{"formula": "trigonal Hf2N2S", "sg": "P-3m1, trigonal", "case": "P_S", "xc": "r²SCAN with HSE06 band edges", "(-1/0) defect level above the top of the valence band [eV]": 0.01, "(-1/0) defect level below the bottom of the conduction band [eV]": 1.75}
{"formula": "spinel Cu2GeO4", "case": "V_O^{×}, O-rich", "xc": "r2SCAN", "formation enthalpy [eV]": 3.53}
{"formula": "monoclinic CrO2F2 (chromyl fluoride)", "sg": "P21/c, monoclinic", "case": "(100) facet, terminated by F over F and Cr, from the bulk band edges", "xc": "r²SCAN+rVV10", "valence band maximum below the vacuum level [eV]": 8.92}
{"formula": "Ca6Sb2AsP", "sg": "P21/c", "case": "C on P's site", "xc": "r²SCAN+rVV10 with HSE06 band edges", "(-1/0) defect level above the top of the valence band [eV]": 0.77, "(-1/0) defect level below the bottom of the conduction band [eV]": 0.92}
{"formula": "tetragonal Ca2FeO3Cl (101)", "sg": "P4/nmm, tetragonal", "case": "terminated by O over Fe, from the bulk band edges", "xc": "HSE06", "electron affinity (EA) [eV]": 2.20}
{"formula": "cubic MgWRu2 (100)", "sg": "Fm-3m, cubic", "case": "terminated by 2 Ru over MgW", "xc": "r2SCAN", "electron work function [eV]": 4.01}
{"formula": "Sr11In7", "sg": "Fm-3m", "case": "(111) surface, ending in Sr over In and, on the other side, ending in In over 3 Sr", "xc": "r2SCAN", "mean specific surface energy [J/m2]": 0.48, "average isotropic surface stress (positive = tensile) [N/m]": 0.6}
{"formula": "B3 magnesium telluride", "case": "Cu_Mg", "xc": "r²SCAN+rVV10 with HSE06 band edges", "ZPL (e⁻ capture at q = 0) [eV]": 2.24, "Franck-Condon shift dFC for capture of an electron by a center of charge 0 [eV]": 0.23, "average vibrational quantum for electron capture by a centre of charge 0 [meV]": 30, "Huang–Rhys factor S (lower bound, electron capture, q = 0)": 7.5, "classical electron capture barrier ΔEb (initial charge 0) [eV]": 4.52, "PL peak position for radiative electron capture by the 0 charge state [eV]": 2.02}